First-principles data

amorphous In-Ga-Zn-O (In:Ga:Zn = 1:2:1), O atom (neighbours Ga at 1.85 Å (which has 4 O), Ga at 1.86 Å (4 O), Zn at 2.00 Å (4 O); 3.36 Å from the defect) at an O vacancy (charge +2; the missing O was bonded to 2 Ga and 1 Zn; nearest metals Zn at 2.1 Å, Ga at 2.3 Å, Ga at 2.9 Å, Ga at 3.0 Å and Zn at 3.7 Å), 1 eV smearing, energy calibration from the experimental ZnO peak position / LAK with a full core hole on r2SCAN geometries (remark: not checked against measurements; a learned potential made the glass) / O K-edge XANES peak height (absolute cross section, peak 1 of 3): 1.08 Mb / σ_peak (O K-edge, 2nd of 3 peaks): 0.87 Mb / σ_peak (O K-edge XAS, peak 3 of 3): 0.36 Mb
InGaZnO4 (amorphous, low density, 4.75 g/cm³), mean spectrum of 8 random O atoms, pristine, quenched model 7, 1 eV broadening, energies calibrated against the measured ZnO peak / r2SCAN with a full core hole (remark: not checked against measurements; a learned potential made the glass) / O K-edge XANES peak cross-section (only peak): 1.00 Mb
amorphous indium gallium oxide with an atomic In:Ga ratio of 2:1, O atom (neighbours In at 2.08 Å (which has 6 O), In at 2.11 Å (6 O), In at 2.26 Å (7 O)), pristine, quenched model 2, 1 eV broadening, energies calibrated against the measured ZnO peak / LAK with a full core hole on r2SCAN geometries (remark: not checked against measurements; a learned potential made the glass) / O K-edge XANES peak height (absolute cross section, peak 1 of 4): 1.21 Mb / σ_peak (O K-edge, 2nd of 4 peaks): 0.57 Mb / σ_peak (O K-edge XAS, peak 3 of 4): 0.63 Mb / cross section at the 4th of 4 maxima in the O K-edge XANES: 0.48 Mb
amorphous In-Ga-Zn oxide (In:Ga:Zn = 2:3:1), O atom (neighbours Ga at 1.83 Å (which has 5 O), In at 2.04 Å (5 O), In at 2.18 Å (6 O)), defect-free, quenched sample 5, 1 eV broadening, energy scale calibrated to ZnO's measured peak / r2SCAN with a full core hole (remark: not checked against measurements; a learned potential made the glass) / O K-edge XANES peak height (absolute cross section, peak 1 of 4): 0.79 Mb / σ_peak (O K-edge, 2nd of 4 peaks): 1.00 Mb / σ_peak (O K-edge XAS, peak 3 of 4): 0.66 Mb / cross section at the 4th of 4 maxima in the O K-edge XANES: 0.43 Mb
amorphous In-Ga-Zn-O (In:Ga:Zn = 1:1:2), O atom (neighbours Ga at 1.82 Å (which has 4 O), Zn at 1.93 Å (4 O), Ga at 1.93 Å (4 O); 2.91 Å from the defect) at an O vacancy (charge 0; the missing O was bonded to 2 In and 1 Ga; nearest metals Ga at 1.5 Å, In at 1.7 Å, In at 2.2 Å, Ga at 3.3 Å and Ga at 3.5 Å), 1 eV smearing, energy calibration from the experimental ZnO peak position / r2SCAN with a full core hole (remark: not checked against measurements; a learned potential made the glass) / O K-edge XANES peak height (absolute cross section, peak 1 of 2): 1.02 Mb / σ_peak (O K-edge, 2nd of 2 peaks): 0.63 Mb
amorphous indium gallium oxide with an atomic In:Ga ratio of 3:1, O atom (neighbours Ga at 1.87 Å (which has 4 O), Ga at 1.94 Å (3 O), In at 2.21 Å (6 O); 3.27 Å from the defect) at an O vacancy (charge 0; the missing O was bonded to 2 In and 2 Ga; nearest metals Ga at 1.5 Å, Ga at 1.7 Å, In at 2.5 Å, In at 2.7 Å and In at 3.6 Å), 1 eV smearing, energy calibration from the experimental ZnO peak position / r2SCAN with half a core hole (remark: not checked against measurements; a learned potential made the glass) / O K-edge XANES peak height (absolute cross section, peak 1 of 4): 1.02 Mb / σ_peak (O K-edge, 2nd of 4 peaks): 1.00 Mb / σ_peak (O K-edge XAS, peak 3 of 4): 0.87 Mb / cross section at the 4th of 4 maxima in the O K-edge XANES: 0.45 Mb
amorphous Ga-Zn oxide (Ga:Zn = 5:1), O atom (neighbours Ga at 1.83 Å (which has 4 O), Ga at 1.87 Å (4 O), Ga at 1.89 Å (5 O)), defect-free, quenched sample 8, 1 eV broadening, energy scale calibrated to ZnO's measured peak / LAK with a full core hole on r2SCAN geometries (remark: not checked against measurements; a learned potential made the glass) / O K-edge XANES peak height (absolute cross section, peak 1 of 2): 1.41 Mb / σ_peak (O K-edge, 2nd of 2 peaks): 0.36 Mb
amorphous In-Ga-Zn-O (In:Ga:Zn = 3:2:1), O atom (neighbours Ga at 1.86 Å (which has 4 O), Ga at 1.94 Å (5 O), Zn at 2.05 Å (5 O), In at 2.36 Å (6 O); 2.26 Å from the defect) at an O vacancy (charge +2; the missing O was bonded to 1 In, 2 Ga and 1 Zn; nearest metals In at 2.3 Å, Ga at 2.3 Å, Ga at 2.4 Å, Zn at 2.9 Å and Ga at 3.0 Å), 1 eV smearing, energy calibration from the experimental ZnO peak position / LAK with a full core hole on r2SCAN geometries (remark: not checked against measurements; a learned potential made the glass) / O K-edge XANES peak height (absolute cross section, peak 1 of 3): 1.10 Mb / σ_peak (O K-edge, 2nd of 3 peaks): 0.77 Mb / σ_peak (O K-edge XAS, peak 3 of 3): 0.76 Mb